According to PET-OMat-S (machine-learned potential), NiAuSn$_{8}$Sb$_{10}$ in Cmmm, orthorhombic has an elastic Debye temperature of 162.1 K. At the MACE-MPA-0 (machine-learned potential) level, CsUO3Br in P21/m shows an elastic Debye temperature of 162.4 K. At the GGA-PBEsol level, BaLaAs in Fmmm (remark: doubtful: it relaxed to a cell whose proportions differ from the given one's by over 8%) shows an elastic Debye temperature of 175.8 K. At the rigid-ion Morse (force field) level, Ba2SnO4 in Ama2 (remark: doubtful: it relaxed to a cell whose proportions differ from the given one's by over 8%) shows an elastic Debye temperature of 216.9 K. According to HSE, Hf$_{3}$Pt$_{2}$Ag$_{3}$ in P$\bar{6}$2m, hexagonal has an elastic Debye temperature of 224.0 K. At the GGA-PBEsol level, Nb$_{2}$Mo$_{3}$Si$_{10}$ in Fmmm, orthorhombic shows an elastic Debye temperature of 707.6 K. At the PET-OMAD-S (machine-learned potential) level, Y3PbGeSi2 in P-1 shows an elastic Debye temperature of 258.8 K. At the MACE-MPA-0 (machine-learned potential) level, WCo$_{7}$Rh in Imm2, orthorhombic shows an elastic Debye temperature of 477.9 K. According to r²SCAN, Cs$_{2}$TaBr$_{3}$ClI$_{2}$ in Fmm2, orthorhombic has an elastic Debye temperature of 110.5 K. At the SevenNet-0 (machine-learned potential) level, Cd$_{4}$Al$_{3}$GaAs$_{4}$S$_{4}$ in R3m, rhombohedral shows an elastic Debye temperature of 236.2 K. At the PET-MAD-S 1.6 (machine-learned potential) level, In4BNP4 in Cm shows an elastic Debye temperature of 301.1 K. According to GGA-PBEsol, TaAlN$_{2}$ in P3m1, trigonal has an elastic Debye temperature of 437.0 K. At the r²SCAN level, WMoNbC$_{3}$ in Pm, monoclinic shows an elastic Debye temperature of 658.1 K. At the MACE-MPA-0 (machine-learned potential) level, In4GaPAs4 in Cm shows an elastic Debye temperature of 237.3 K. According to HSE, Zn3NiO4 in Cmmm (remark: not the ground state) has an elastic Debye temperature of 539.4 K. At the PET-OMAD-S (machine-learned potential) level, Li2SiSe3 in Cmc21 shows an elastic Debye temperature of 224.0 K. According to GGA-PBEsol, NiAu$_{6}$Cu$_{5}$ in Immm, orthorhombic has an elastic Debye temperature of 221.4 K. At the GGA-PBEsol level, TaPdZn$_{2}$ in P4/mmm, tetragonal shows an elastic Debye temperature of 288.6 K. At the r²SCAN level, CuAgTlAlS$_{4}$ in I$\bar{4}$, tetragonal shows an elastic Debye temperature of 250.7 K. According to PET-MAD-S 1.6 (machine-learned potential), Sc$_{4}$TaS$_{2}$ in Cmcm, orthorhombic has an elastic Debye temperature of 375.9 K. At the MACE-MPA-0 (machine-learned potential) level, PdFe$_{4}$Ni$_{2}$ in P$\bar{1}$, triclinic shows an elastic Debye temperature of 356.1 K. According to EAM (force field), Fe$_{2}$Ni$_{3}$Al$_{3}$ in Amm2, orthorhombic has an elastic Debye temperature of 398.7 K. According to SevenNet-0 (machine-learned potential), Sr$_{3}$Al$_{3}$SiGeNbO$_{14}$ in P3, trigonal has an elastic Debye temperature of 461.8 K. At the EAM (force field) level, Co$_{2}$Cu$_{4}$AgAl in Pmm2, orthorhombic shows an elastic Debye temperature of 262.4 K.